First-principles data

Calculations on an O atom (bonded to 1 In and 2 Ga; 2.86 Å from the defect) at an O vacancy holding one H (charge -1; as H on metal; the missing O was bonded to 3 In and 1 Ga; nearest metals Zn at 1.4 Å, In at 1.8 Å, In at 2.3 Å, Ga at 3.0 Å and Ga at 3.5 Å) in low-density non-crystalline InGaZnO4 (mass density 5.53 g/cm³) with LAK on r²SCAN geometries (remark: such values missed their lab check; a learned potential made the glass; metals trap two of the electrons, and in HSE06 such forms are almost never as stable as charge +1; includes a lasting rearrangement of the glass) yield a ¹⁷O QCC (C_Q) of 3.49 MHz.